Simulation summary

BiSb₃SeTe₅, sheet by HSE06@PBE (remark: doubtful) → ionization energy 5.24 eV
Sb₂S₃ (diantimony trisulfide), sheet, -0.8% uniaxial strain along a shortest lattice vector by PBEsol+D3 → ionization energy 5.51 eV
Sn2SSe, sheet, +2.25% biaxial strain in its plane by WC → ionization energy 4.60 eV
WS2, sheet, +1% biaxial strain in its plane by DFT-r2SCAN → ionization energy 5.81 eV
InTe (indium(II) telluride), sheet, on the lattice of InSe by DFT (LDA) → ionization energy 4.89 eV
HfS2, sheet by DFT-r2SCAN → ionization energy 6.73 eV
GeBiSbS₄, sheet by DFT (LDA) (remark: doubtful) → ionization energy 6.22 eV
HfSSe, sheet, on the lattice of TaSSe by r²SCAN+rVV10 → ionization energy 6.28 eV